First-principles data

[DFT (r2SCAN)] Sc3Mg2 (R-3m): distance between nearest scandium atoms = 3.20 angstrom, shortest Sc–Mg distance = 3.23 angstrom
[r2SCAN+rVV10] C3H6Cl4CuN2O (P2_1/c, no. 14): shortest H–Cl distance = 2.17 angstrom, shortest Cu–Cl distance = 2.26 angstrom
[DFT (r2SCAN)] lutetium nickel carbide Lu4Ni13C4 (Cmmm, no. 65): distance between nearest carbon atoms = 1.36 angstrom, shortest Ni–C distance = 1.85 angstrom, distance between nearest nickel atoms = 2.37 angstrom, shortest Lu–Ni distance = 2.60 angstrom
[DFT (r2SCAN)] calcium gold germanide CaAu4Ge (Pmma, no. 51): shortest Au–Ge distance = 2.52 angstrom, distance between nearest gold atoms = 2.79 angstrom, shortest Ca–Au distance = 3.03 angstrom
[DFT (r2SCAN)] intermetallic Ca2PdZn3 (R-3m, no. 166): distance between nearest zinc atoms = 2.70 angstrom, shortest Pd–Zn distance = 2.75 angstrom, shortest Ca–Pd distance = 3.17 angstrom
[DFT (r2SCAN)] Na3Sb3O6(AsO4)2 (P21/c): shortest As–O distance = 1.64 angstrom, shortest Sb–O distance = 1.94 angstrom, shortest Na–O distance = 2.30 angstrom
[r2SCAN+rVV10] mercury rhenium bromide Hg2ReBr8 (C2/m, no. 12): shortest Re–Br distance = 2.51 angstrom, shortest Hg–Br distance = 2.70 angstrom
[DFT (r2SCAN)] rubidium barium magnesium fluoride Rb2BaMgF6 (P2_1/c, no. 14): shortest Mg–F distance = 2.00 angstrom, shortest Ba–F distance = 2.54 angstrom, shortest Rb–F distance = 2.83 angstrom
[r2SCAN+rVV10] C18H9BF10N2 (P-1, no. 2): shortest H–N distance = 1.01 angstrom, shortest C–H distance = 1.08 angstrom, shortest H–B distance = 1.22 angstrom, shortest C–N distance = 1.32 angstrom, shortest C–F distance = 1.33 angstrom, distance between nearest carbon atoms = 1.37 angstrom
[DFT (r2SCAN)] intermetallic Ti2Pt3Cu3 (R32, no. 155): shortest Pt–Cu distance = 2.47 angstrom, shortest Ti–Pt distance = 2.63 angstrom
[DFT (r2SCAN)] ordered Ba0.75Ca0.25Mg2 (R3m, no. 160): distance between nearest magnesium atoms = 3.20 angstrom, shortest Ba–Mg distance = 3.75 angstrom, shortest Ca–Mg distance = 3.75 angstrom
[r2SCAN+rVV10] C15H8O4 (P-1, no. 2): shortest H–O distance = 1.00 angstrom, shortest C–H distance = 1.08 angstrom, shortest C–O distance = 1.23 angstrom, distance between nearest carbon atoms = 1.38 angstrom
[r2SCAN+U] NaNi2RuO6 (R3): shortest Ni–O distance = 1.86 angstrom, shortest Ru–O distance = 1.93 angstrom, shortest Na–O distance = 2.18 angstrom
[DFT (r2SCAN)] lithium copper manganese selenide LiCu3MnSe4 (P-43m, no. 215): shortest Mn–Se distance = 2.41 angstrom, shortest Cu–Se distance = 2.44 angstrom, shortest Li–Se distance = 2.50 angstrom
[DFT (r2SCAN)] Ba(NO2)2·H2O (P65): shortest H–O distance = 0.97 angstrom, shortest N–O distance = 1.25 angstrom, shortest Ba–O distance = 2.77 angstrom
[DFT (r2SCAN)] magnesium gold germanide Mg3Au2Ge (P4/mmm, no. 123): shortest Mg–Au distance = 2.83 angstrom, shortest Mg–Ge distance = 2.91 angstrom